First-principles data

r2SCAN predicts that cubic AsAuF$_6$ (space group No. 206) has a ∂E$_g$/∂p of -43.0 meV/GPa, a calculated band gap volume deformation potential of 1.75 eV, a calculated slope of the minimum direct gap vs. ln(V/V$_0$) of 1.75 eV and a B of 40.8 GPa.

r2SCAN+rVV10 predicts that AgIn2SbTe2 (space group Cmc21) has a ∂E$_g$/∂p of 34.9 meV/GPa, a calculated band gap volume deformation potential of -1.39 eV, a calculated slope of the minimum direct gap vs. ln(V/V$_0$) of -1.35 eV and a B of 40.0 GPa.

r2SCAN predicts that orthorhombic Ga$_3$O$_7$SrY (space group No. 35) has a ∂E$_g$/∂p of 21.0 meV/GPa, a calculated band gap volume deformation potential of -2.21 eV, a calculated slope of the minimum direct gap vs. ln(V/V$_0$) of -2.21 eV and a B of 105 GPa.

r2SCAN+U gives BaNi(SO4)2 (space group C2/m) a ∂E$_g$/∂p of 15.6 meV/GPa, a calculated band gap volume deformation potential of -0.75 eV, a calculated slope of the minimum direct gap vs. ln(V/V$_0$) of -0.89 eV, a logarithmic volume derivative of the magnetic moment of 0.00 and a B of 48.2 GPa.

r2SCAN+U gives orthorhombic CrKO$_4$Sr (space group No. 62) a ∂E$_g$/∂p of -10.5 meV/GPa, a calculated band gap volume deformation potential of 0.63 eV, a calculated slope of the minimum direct gap vs. ln(V/V$_0$) of 0.63 eV, a logarithmic volume derivative of the magnetic moment of 0.12 and a B of 60.4 GPa.

r2SCAN+rVV10 predicts that triclinic C$_9$H$_9$FN$_2$O (space group No. 2) has a ∂E$_g$/∂p of -59.4 meV/GPa, a calculated band gap volume deformation potential of 0.78 eV, a calculated slope of the minimum direct gap vs. ln(V/V$_0$) of 0.97 eV and a B of 13.2 GPa.

r2SCAN predicts that triclinic CuO$_3$Ti (space group No. 2) has a ∂E$_g$/∂p of 5.4 meV/GPa, a calculated band gap volume deformation potential of -0.51 eV, a logarithmic volume derivative of the magnetic moment of 0.20 and a B of 93.7 GPa.

r2SCAN+rVV10 gives monoclinic Cd$_2$HgSe$_3$ (space group No. 9) a ∂E$_g$/∂p of 34.9 meV/GPa, a calculated band gap volume deformation potential of -1.88 eV, a calculated slope of the minimum direct gap vs. ln(V/V$_0$) of -1.88 eV and a B of 53.9 GPa.

r2SCAN predicts that cubic F$_6$SrZr (space group No. 225) has a ∂E$_g$/∂p of 56.5 meV/GPa, a calculated band gap volume deformation potential of -2.91 eV, a calculated slope of the minimum direct gap vs. ln(V/V$_0$) of -2.91 eV and a B of 51.4 GPa.

r2SCAN predicts that trigonal CHf$_2$N$_4$ (space group No. 164) has a ∂E$_g$/∂p of 14.6 meV/GPa, a calculated band gap volume deformation potential of -2.61 eV, a calculated slope of the minimum direct gap vs. ln(V/V$_0$) of -2.71 eV and a B of 179 GPa.

r2SCAN gives tetragonal OZn (space group No. 108) a ∂E$_g$/∂p of 10.7 meV/GPa, a calculated band gap volume deformation potential of -1.41 eV, a calculated slope of the minimum direct gap vs. ln(V/V$_0$) of -1.41 eV and a B of 132 GPa. When OZn (P63mc) is measured, the pressure slope of the gap is 23.5 meV/GPa. When OZn (wurtzite, P63mc) is measured, the bulk modulus is 142.56 GPa (single crystal, 298 K, adiabatic, Hill average, ultrasonic pulse).

r2SCAN+rVV10 gives orthorhombic Ag$_2$GeSiTe$_4$ (space group No. 42) a ∂E$_g$/∂p of 2.2 meV/GPa, a calculated band gap volume deformation potential of -0.08 eV, a calculated slope of the minimum direct gap vs. ln(V/V$_0$) of -0.67 eV and a B of 37.1 GPa.

r2SCAN gives monoclinic BiO$_6$Sr$_2$Ta (space group No. 12) a ∂E$_g$/∂p of -26.0 meV/GPa, a calculated band gap volume deformation potential of 3.58 eV, a calculated slope of the minimum direct gap vs. ln(V/V$_0$) of 3.74 eV and a B of 138 GPa.

r2SCAN+rVV10 predicts that C14H12Cl2O2 (space group P-1) has a ∂E$_g$/∂p of -185 meV/GPa, a calculated band gap volume deformation potential of 2.24 eV, a calculated slope of the minimum direct gap vs. ln(V/V$_0$) of 1.02 eV and a B of 12.1 GPa.

r2SCAN+U gives rhombohedral FeO$_6$Sr$_3$Y (space group No. 167) a ∂E$_g$/∂p of -10.9 meV/GPa, a calculated band gap volume deformation potential of 1.21 eV, a calculated slope of the minimum direct gap vs. ln(V/V$_0$) of 1.15 eV, a logarithmic volume derivative of the magnetic moment of 0.02 and a B of 111 GPa.

r2SCAN+U predicts that triclinic CrF$_6$Ti (space group No. 2) has a ∂E$_g$/∂p of 22.7 meV/GPa, a calculated band gap volume deformation potential of -0.60 eV, a calculated slope of the minimum direct gap vs. ln(V/V$_0$) of -0.66 eV, a logarithmic volume derivative of the magnetic moment of 0.00 and a B of 26.5 GPa.

r2SCAN+rVV10 predicts that triclinic LiC$_5$H$_3$O$_2$N$_4$·2H$_2$O (space group No. 1) has a ∂E$_g$/∂p of -100 meV/GPa, a calculated band gap volume deformation potential of 1.94 eV and a B of 19.4 GPa.

r2SCAN+U gives triclinic Co$_2$Fe$_3$O$_{24}$P$_6$Te (space group No. 1) a ∂E$_g$/∂p of 37.9 meV/GPa, a calculated band gap volume deformation potential of -4.33 eV, a logarithmic volume derivative of the magnetic moment of -0.01 and a B of 114 GPa.

r2SCAN gives monoclinic Ca$_3$O$_5$Si (space group No. 8) a ∂E$_g$/∂p of 30.7 meV/GPa, a calculated band gap volume deformation potential of -2.75 eV, a calculated slope of the minimum direct gap vs. ln(V/V$_0$) of -2.75 eV and a B of 89.8 GPa.

r2SCAN gives triclinic Al$_2$Ca$_6$Mg$_5$O$_{36}$Si$_{11}$ (space group No. 1) a ∂E$_g$/∂p of 58.6 meV/GPa, a calculated band gap volume deformation potential of -6.93 eV and a B of 118 GPa.

r2SCAN predicts that trigonal Cu$_3$S$_3$Y (space group No. 162) has a ∂E$_g$/∂p of -11.8 meV/GPa, a calculated band gap volume deformation potential of 1.02 eV, a calculated slope of the minimum direct gap vs. ln(V/V$_0$) of -2.52 eV and a B of 86.8 GPa.

r2SCAN predicts that O3-CrKS$_2$ has a ∂E$_g$/∂p of 19.5 meV/GPa, a calculated band gap volume deformation potential of -1.19 eV, a calculated slope of the minimum direct gap vs. ln(V/V$_0$) of -0.89 eV, a logarithmic volume derivative of the magnetic moment of 0.35 and a B of 61.1 GPa.

r2SCAN predicts that RbNd2CuS4 (space group Cmcm) (remark: 4f levels left out) has a ∂E$_g$/∂p of -42.9 meV/GPa, a calculated band gap volume deformation potential of 2.27 eV, a calculated slope of the minimum direct gap vs. ln(V/V$_0$) of 1.85 eV and a B of 52.8 GPa.

r2SCAN+rVV10 gives Bi2OSe2 (space group Cmc21) a ∂E$_g$/∂p of -4.3 meV/GPa, a calculated band gap volume deformation potential of 0.20 eV, a calculated slope of the minimum direct gap vs. ln(V/V$_0$) of 1.77 eV and a B of 45.4 GPa.